Bi at the Σ5 (310)[001] symmetric tilt grain boundary in bcc Mo, one solute atom per 0.78 nm² by RPBE (remark: the same calculation in r2SCAN missed its lab check) => segregation energy from a substitutional site in bulk Mo (negative if bound) (most stable site) -1.28 eV